Simulation summary

Formula & Symmetry & Case & Functional & Remark & Isotropic component of the tin-119 hyperfine tensor [MHz] & Anisotropic part (A∥ − a)/2 of the ¹¹⁹Sn hyperfine interaction [MHz] \\
\hline
rutile tin dioxide & P4₂/mnm, #136 & Cr on the Sn site, charge +1, spin 1/2, about D2h symmetry, nucleus: Sn with 6 O at 2.06 to 2.09 Å, 5.87 Å from the atom with the most spin, mean of 4 alike & r2SCAN on HSE06 geometries & the ground state is unsure; the isotropic part lacks core polarization & -20.8 & -0.35 \\